First-principles data

PuOs2 in Fd-3m, #227 by r²SCAN -> reflectance at a wavelength of 450 nm 60 %, reflectance at a wavelength of 550 nm 65 %, reflectance at a wavelength of 633 nm 71 %, reflectance at a wavelength of 650 nm 72 %
Pd5Al6 in Immm by r²SCAN -> reflectance at a wavelength of 450 nm 32 %, reflectance at a wavelength of 550 nm 59 %, reflectance at a wavelength of 633 nm 74 %, reflectance at a wavelength of 650 nm 75 %
Zr2Au3Al2 in C2/m by r²SCAN -> reflectance at a wavelength of 450 nm 52 %, reflectance at a wavelength of 550 nm 55 %, reflectance at a wavelength of 633 nm 56 %, reflectance at a wavelength of 650 nm 56 %
YCoP in I41md, #109 by r²SCAN -> reflectance at a wavelength of 450 nm 33 %, reflectance at a wavelength of 550 nm 52 %, reflectance at a wavelength of 633 nm 58 %, reflectance at a wavelength of 650 nm 59 %
Sr2Pd3InSn4 in P-4m2, #115 by r²SCAN -> reflectance at a wavelength of 450 nm 45 %, reflectance at a wavelength of 550 nm 49 %, reflectance at a wavelength of 633 nm 55 %, reflectance at a wavelength of 650 nm 55 %
Zr6AlSn2 in P-62m, #189 by r²SCAN -> reflectance at a wavelength of 450 nm 43 %, reflectance at a wavelength of 550 nm 42 %, reflectance at a wavelength of 633 nm 56 %, reflectance at a wavelength of 650 nm 58 %
LaRhZnGe2 in I-4m2, #119 by r²SCAN -> reflectance at a wavelength of 450 nm 48 %, reflectance at a wavelength of 550 nm 49 %, reflectance at a wavelength of 633 nm 50 %, reflectance at a wavelength of 650 nm 50 %
Sr2GaAl3 in Pmm2 by r²SCAN -> reflectance at a wavelength of 450 nm 44 %, reflectance at a wavelength of 550 nm 30 %, reflectance at a wavelength of 633 nm 49 %, reflectance at a wavelength of 650 nm 51 %